Compound  Space group  System  Functional  Result
Ba2Pd6AuB  R-3m  neutral B vacancy, 40-atom cell  PBEsol  density of states within about 0.4 eV of the Fermi level 0.424 states/eV per atom
AuNi3Sn3  Cm  (010) surface, 4.0 Å film  HSE06  density of states within about 0.2 eV of the Fermi level 0.577 states/eV per atom